Calculated properties

Within rev-vdW-DF2, the elementary step Al(CH₃)₂* + RuCl₄* → Al(CH₃)₂Cl* + RuCl₃* on Al/Ru-terminated RuAl(110) is found to have a Ru-Cl separation at the saddle point for the dissociating bond of 2.81 Å, a forming Al-Cl bond distance at the TS of 2.48 Å, a magnitude of the imaginary frequency at the transition state in the rigid-slab approximation of 109 1/cm, a net Bader charge of the adsorbate at the transition state of -1.29 e and a ZPE correction to the forward barrier of -0.01 eV.